Cu2O(100) with 5.6 bridging OH per nm² (a model of copper's native oxide) versus amorphous SiO2 with 4.1 OH per nm², initial uptake of tricarbonyl(trimethylenemethane)ruthenium after the inhibitor butylphosphonic acid (100 Pa; a layer with a one-molecule gap in each cell wherever it stays), precursor at 10 Pa by transition-state theory on HSE06-D3(BJ)//r2SCAN+rVV10 (no better than guessing on published processes) (remark: r2SCAN+rVV10 missed its lab check on sticking probabilities; first steps on ideal surfaces, not a film's selectivity; one patch of a glass that a learned potential made; the reference surface relaxed to a lower form; the slab has a lower form; this approach missed its lab check on selectivity; uptake on SiO2 may be too high; uptake on oxidised Cu is rough) -> log10 of the uptake rate on oxidised Cu over that on SiO2 at 150 °C -31.0, log10 of the uptake rate on oxidised Cu over that on SiO2 at 250 °C -25.0, log10 of the uptake rate on oxidised Cu over that on SiO2 at 350 °C -20.9